{"compound": "MnS2", "space_group": "#186", "system": "two-dimensional structure, number of layers: 2", "method": "rev-vdW-DF2", "mean distance to the nearest neighbour [Å]": 2.319, "height between the outermost atoms [Å]": 8.400, "mean spacing of the layers [Å]": 5.701}
{"compound": "TaInO3", "space_group": "#12", "system": "(010) surface plane, d_slab = 8.3 Å", "method": "DFT (PBEsol)", "mean distance to the nearest neighbour [Å]": 1.951, "distance between the film's outermost nuclei [Å]": 8.407, "shortest distance between two atoms [Å]": 1.825}
{"compound": "Zr2HfS3Se3", "space_group": "#146", "system": "two-dimensional structure, 1L", "method": "HSE06+D3", "mean distance to the nearest neighbour [Å]": 2.583, "height between the outermost atoms [Å]": 2.997, "lattice constant a [Å]": 6.424}
{"compound": "PdZrGe", "space_group": "#11", "system": "(010) surface plane, d_slab = 7.9 Å", "method": "DFT (r2SCAN)", "mean distance to the nearest neighbour [Å]": 2.596, "distance between the film's outermost nuclei [Å]": 6.330, "shortest distance between two atoms [Å]": 2.472}
{"compound": "InBiSe2", "space_group": "R3m", "system": "(11-20) surface, 4.2 Å film", "method": "hybrid DFT (HSE06)", "mean distance to the nearest neighbour [Å]": 2.730, "distance between the film's outermost nuclei [Å]": 2.375, "shortest distance between two atoms [Å]": 2.665}
{"compound": "marcasite-type RuN2", "system": "(001) surface plane, d_slab = 5.3 Å", "method": "DFT (r2SCAN)", "mean distance to the nearest neighbour [Å]": 1.538, "distance between the film's outermost nuclei [Å]": 3.900, "shortest distance between two atoms [Å]": 1.255}
{"compound": "ZnAl", "space_group": "P4/nmm", "system": "(100) surface, 12.7 Å film", "method": "DFT (r2SCAN)", "mean distance to the nearest neighbour [Å]": 2.689, "distance between the film's outermost nuclei [Å]": 11.04, "shortest distance between two atoms [Å]": 2.621}
{"compound": "PtTa2", "space_group": "#139", "system": "(001) surface plane, d_slab = 12.7 Å", "method": "DFT (r2SCAN)", "mean distance to the nearest neighbour [Å]": 2.825, "distance between the film's outermost nuclei [Å]": 10.41, "shortest distance between two atoms [Å]": 2.825}
{"compound": "MnTi6P2", "space_group": "#189", "system": "(10-10) surface plane, d_slab = 5.9 Å", "method": "DFT (r2SCAN)", "remark": "doubtful", "mean distance to the nearest neighbour [Å]": 2.460, "distance between the film's outermost nuclei [Å]": 4.447, "shortest distance between two atoms [Å]": 2.412}
{"compound": "MnCrNb2", "space_group": "#225", "system": "(110) surface plane, d_slab = 4.3 Å", "method": "DFT (r2SCAN)", "mean distance to the nearest neighbour [Å]": 2.628, "distance between the film's outermost nuclei [Å]": 2.459, "shortest distance between two atoms [Å]": 2.620}
{"compound": "Ir6MnTi5", "space_group": "#10", "system": "(001) surface plane, d_slab = 13.2 Å", "method": "DFT (PBEsol)", "remark": "not the ground state", "mean distance to the nearest neighbour [Å]": 2.584, "distance between the film's outermost nuclei [Å]": 11.21, "shortest distance between two atoms [Å]": 2.503}
{"compound": "LaCu2F6", "space_group": "C2/m", "system": "(110) surface, 11.1 Å film", "method": "DFT (r2SCAN)", "mean distance to the nearest neighbour [Å]": 2.032, "distance between the film's outermost nuclei [Å]": 9.975, "shortest distance between two atoms [Å]": 1.917}
{"compound": "Sn2Al3RhSc3", "space_group": "#189", "system": "(10-10) surface plane, d_slab = 12.0 Å", "method": "DFT (r2SCAN)", "mean distance to the nearest neighbour [Å]": 2.688, "distance between the film's outermost nuclei [Å]": 10.41, "shortest distance between two atoms [Å]": 2.551}
{"compound": "GaAlS2Se", "space_group": "Cm", "system": "(010) surface, 7.5 Å film", "method": "hybrid DFT (HSE06)", "mean distance to the nearest neighbour [Å]": 2.250, "distance between the film's outermost nuclei [Å]": 6.837, "shortest distance between two atoms [Å]": 2.165}
{"compound": "Co2FeB", "system": "(010)-oriented film, thickness ≈ 10 Å, Mn substituted for the outermost Co", "method": "DFT (PBEsol)", "mean distance to the nearest neighbour [Å]": 2.029, "height between the outermost atoms [Å]": 9.154, "distance from a replaced site to the nearest atom of the rest of the film [Å]": 2.087}
{"compound": "high-temperature BaSiO3", "system": "(001) surface plane, d_slab = 18.7 Å", "method": "hybrid DFT (HSE06)", "mean distance to the nearest neighbour [Å]": 1.819, "distance between the film's outermost nuclei [Å]": 16.58, "shortest distance between two atoms [Å]": 1.587}